Computed values

compound & space group & case & theory & remark & result \\
\hline
amorphous SiO$_{2}$ surface bearing 4.1 OH groups per nm² & - & MoO2Cl2 adsorbed on a full inhibitor layer of pyridine (bound by pyridine → pyridine*; 2.1 per nm²), supercell area 1.45 nm², p$_{gas}$ = 10 Pa & transition-state theory on HSE06-D3(BJ)//r²SCAN+rVV10 & not checked against measurements; one patch of a glass that a learned potential made; the slab has a lower form; with estimated vibrations & common logarithm of the fraction of sites occupied by the intact molecule at equilibrium at 400 °C, disregarding reactions -5.4 \\
clean Ru(0001) surface & - & C atom (bonded to 3 H and N; one of 8 alike) of intact adsorbed Mo(NMe2)4, adsorbed at a surface density of 0.99 × 10¹⁴ per cm² & r²SCAN ΔSCF on r²SCAN+rVV10 geometries & its lab check passed, but had no case like this & BE(C 1s) relative to the Fermi edge with single-line experimental calibration 285.53 eV \\
low-density amorphous structure of InGaZnO$_{4}$ at 5.53 grams per cubic centimetre & - & Zn atom (bonded to 4 O at 1.96 to 2.06 Å), pristine, quenched model 2 & HSE06 on r²SCAN geometries & such values missed their lab check; a learned potential made the glass; the sign means little, as η is near 1 & C_Q(⁶⁷Zn) -11.0 MHz \\
diamond cubic Si & Fd$\bar{3}$m & F interstitial defect, lowest-energy state along the hop path & PBEsol & the same calculation in r2SCAN missed its lab check & Ω$_{rel}$ for q = -1 with E$_{F}$ at the valence-band maximum 5.3 Å3; relaxation volume (charge state -1, electron reservoir at the CBM) 8.3 Å3 \\
amorphous indium-zinc oxide (1:2 In:Zn) & - & O atom (bonded to 2 In and 2 Zn; 2.45 Å from the defect) at interstitial H (charge +1; as a hydroxyl; nearest metals Zn at 2.5 Å, Zn at 2.6 Å, In at 2.6 Å, In at 2.6 Å and Zn at 2.8 Å) & LAK on r²SCAN geometries & such values missed their lab check; a learned potential made the glass; the sign means little, as η is near 1 & C_Q (e²qQ/h) of ¹⁷O -2.03 MHz \\
surface reaction SiSiSi_ads → Si$_{2}$_ads + Si_ads on single-crystal Mo(321) & - & - & RPBE//rev-vdW-DF2 & an adsorbate's atoms are at most weakly bonded to each other & intrinsic activation energy of the surface step, from the adsorbed reactant 0.39 eV \\
O-loss channel forming CrF$_{2}$⁻ in DEA to gaseous CrOF$_{2}$ & - & - & ωB97M-V//ωB97X-D3(BJ) & not checked against measurements; unsure, as CCSD(T) disagrees & thermochemical threshold at 0 K 3.04 eV \\
a single Cu adatom on bare β-Si3N4(0001) & - & - & PBEsol & the same calculation in r2SCAN+rVV10 missed its lab check on barriers; the surface is metastable, as it has a lower form & ΔE$_{hop}$, easy direction 0.723 eV \\
isolated slab with 6 metal-atom layers built from bulk P21/c HfO$_{2}$ in the (010) orientation & - & 4 H$_{2}$O(ads) per side per cell, cell area 26 Å² & one-shot HSE06 on r²SCAN+rVV10 orbitals and geometries & not checked against measurements; some molecules are loosely bound and turn easily; sensitive to the arrangement of H; the k-mesh can miss a band edge & EA (bulk band edge, mean of both faces) 0.60 eV \\
Sb (single atom) / free-standing pristine 1L 1T-PtSe$_{2}$ & - & - & RPBE on r²SCAN+rVV10 geometries & the same calculation in r2SCAN+rVV10 missed its lab check; may not be converged & E$_{TS}$ (through-sheet penetration, free atom = 0) 1.46 eV \\
aqueous conversion of [Sb(C5H7O2)(OH)2] (seesaw, singlet, ligand bound by 2 carbonyl O) to [Sb(C5H8O2)(OH)3] (seesaw, singlet, ligand bound by 1 carbonyl O, protonated at carbonyl O) & - & balanced by liquid water; ligand, in any protonation state: acetylacetonate & r²SCAN-D4/SMD//B3LYP-D4 with no outer waters & not checked against measurements & standard Gibbs free energy change at 25 °C 11.6 kJ mol⁻¹ \\
Co(0001) precovered with one monolayer of H in threefold fcc hollows & - & reaction SiMe3(NMe2) → C5H14NSi* + H* (by C-H scission; SiMe3(NMe2) = (dimethylamino)trimethylsilane), supercell area 0.84 nm², p$_{gas}$ = 10 Pa & transition-state theory on optB88-vdW//r²SCAN+rVV10 & r2SCAN+rVV10 missed its lab check on sticking probabilities; another reaction may be faster & Arrhenius activation energy for reaction from the adsorbed state (250 °C) 1.90 eV; log10 of the first-order rate constant for reaction of the adsorbed species, in s⁻¹, at 250 °C -5.6; log10 of the reaction probability at 250 °C -15.9 \\
gaseous Ca(OH)⁺ & - & singlet, cation of: hydroxocalcium & ωB97X-D3(BJ) & - & harmonic vibrational wavenumber (mode 1 of 4, in increasing order) 478 cm-1; harmonic vibrational wavenumber (mode 2 of 4, in increasing order) 488 cm-1; harmonic vibrational wavenumber (mode 3 of 4, in increasing order) 742 cm-1; harmonic vibrational wavenumber (mode 4 of 4, in increasing order) 3962 cm-1 \\
diamond (C) & - & substitutional Rh dopant & r²SCAN & - & Q$_{Bader}$(Rh), q = +1 0.55 e; Q$_{Bader}$(Rh), q = 0 0.49 e; Q$_{Bader}$(Rh), q = -1 0.42 e \\
isolated system of one neutral helium atom and one neutral lead atom & - & lowest-energy electronic solution found, vs. two non-interacting atoms & scalar-relativistic LDA & not checked against measurements; lacks spin-orbit coupling, which matters here & pair potential V(r) at r = 2 Å 0.199 eV; pair potential V(r) at r = 2.2 Å -0.008 eV; pair potential V(r) at r = 2.4 Å -0.075 eV; pair potential V(r) at r = 2.6 Å -0.084 eV \\